formula; symmetry; case; method; remark; result; expt.
CuAu-ordered InGaP2; P-4m2; -1% biaxial strain in the (001) plane; MACE-MPA-0 (machine-learned potential); -; "energy relative to the unstrained structure 1.572 meV per atom; mean in-plane normal stress in the tension-positive convention -1.066 GPa"; -
PtAs2; Pa-3; -; PET-OMAD-S (machine-learned potential); without LO-TO splitting; highest Γ-point phonon frequency 275 1/cm; -
cubic zinc sulphide; -; -; rSCAN; -; effective mass of electrons 0.20 m₀; electron mass = 0.34 m_e (cubic)
rock-salt scandium monosulfide; Fm-3m; -; DFT-PBE; -; bulk modulus B0 101 GPa; -